## rhombohedral YScAl$_{2}$N$_{4}$ [R3m], Zr atom occupying an Y lattice site, substitution level 1/4
BLYP results
remark: doubtful: it includes the strain energy of another functional's geometry
substitution energy: -0.49 eV

## orthorhombic Mg$_{2}$RhIn [Cmcm]
AM05 results
density of states within about 0.4 eV of the Fermi level: 0.432 states/eV per atom
energy of mixing from Rh3In and Mg3In in the P63/mmc structure: -202.6 meV/atom

## orthorhombic WMoRuNi [Pmm2], Ti atom occupying a Mo lattice site, substitution level 1/8
DFT (PBEsol) results
substitution energy: -0.70 eV

## tetragonal CaRh$_{2}$GaSi [I4mm]
BLYP results
density of states within about 0.4 eV of the Fermi level: 0.401 states/eV per atom

## (001) monoclinic La$_{4}$RhIn surface [C2/c], film thickness 11.2 Å
DFT (PBEsol) results
surface energy: 0.94 J/m²

## La2Y2AlGa3 [P-4m2]
PET-OMAD-S (machine-learned potential) results
formation energy: -0.54 eV per atom

## La3GeN, (100) film, about 10 Å thick (on the ordered crystal's own axes)
r2SCAN meta-GGA results
density of states within about 0.2 eV of the Fermi level: 0.779 states/eV per atom

## tetragonal Hf$_{4}$Rh$_{3}$Zn [I4/mmm], Ir atom occupying a Rh lattice site (14-fold site), substitution level 1/12
BEEF-vdW results
density of states within about 0.4 eV of the Fermi level: 0.706 states/eV per atom